{"formula": "rutile SnO₂", "sg": "No. 136", "case": "In replacing Sn (In_{Sn}), charge +1, spin 1, about C2v symmetry, nucleus: Sn with 6 O at 2.05 to 2.08 Å, 3.64 Å from the atom with the most spin, mean of 4 alike", "xc": "HSE", "remark": "the isotropic part lacks core polarization", "isotropic ¹¹⁹Sn hyperfine coupling constant A_iso [MHz]": 8.57, "¹¹⁹Sn dipolar hyperfine coupling T (A∥ = a_iso + 2T) [MHz]": -0.52}